Task: estimate the TASK result for the Zn interstitial at the a-SiO₂/a-InGaZnO₄ interface, structural model 2 (0.7 Å inside a-SiO₂ from interface 1, O coordination number 4 (q = +2) and 4 (q = 0)) (remark: one site in one model; includes a wider rearrangement of the stack; not converged with the cell's size; the same calculation in HSE06 missed its lab check).
Answer: (+2/0) charge transition level above the a-InGaZnO₄ VBM 1.41 eV